Calculated properties

formula & symmetry & method & remark & magnetic moment [μB/atom] \\
\hline
Li5CuN2 & P6/mmm & DFT (PBE) & - & 0.00 \\
VMnAs & F-43m & r2SCAN meta-GGA & - & 0.32 \\
DyPt2AlSi & P4/nmm & DFT (PBE) & 4f moments left out & 0.00 \\
Cs3Au3Sb2 & R-3m & r2SCAN+rVV10 & - & 0.00 \\
barium nickel vanadate (BaNi2V2O8) & R-3 & DFT (PBEsol) & - & 0.00 \\
NbSe2 & P-3m1 & r2SCAN+D4 & - & 0.30 \\
VO & Cmc21 & r2SCAN+U+rVV10 & - & 0.00 \\
Sr(SeH)Br & P6_3mc & r2SCAN+rVV10 & - & 0.00 \\
As2Se2S & Cm & vdW-DF-cx & - & 0.00 \\
olivine-type LiScSiO4 & - & r2SCAN meta-GGA & - & 0.00 \\
Na4NiO4 & P-1 & r2SCAN meta-GGA & - & 0.22 \\
CsUTaO6 & Imma & r2SCAN meta-GGA & - & 0.00 \\
rhenium sulfide selenide (ReSeS) & F-43m & r2SCAN+rVV10 & - & 0.00 \\
LaBi2I5 & P2_1/m & r2SCAN+rVV10 & - & 0.00 \\
Gd4O5Se & P-3m1 & r2SCAN meta-GGA & - & 0.00 \\
BeCr2TiO6 & R3 & r2SCAN+U & - & 0.00 \\
LuAc2ScO6 & P21/m & HSE06 hybrid DFT & - & 0.00 \\
HgHfF6 & P4_2/mcm & HSE06 hybrid DFT & - & 0.00 \\
LaRu2P2 & I4/mmm & r2SCAN meta-GGA & - & 0.00 \\
CsKCoO3 & P2_1/m & HSE06 hybrid DFT & - & 0.00 \\
NaYBeF6 & P-6 & r2SCAN meta-GGA & - & 0.00 \\
Ag2VO2(PO4) & C2/m & DFT (PBE) & - & 0.00 \\
ScMgNi2 & Fm-3m & r2SCAN meta-GGA & - & 0.00 \\
Pd2TlBi & P4/nmm & DFT (PBE) & - & 0.00 \\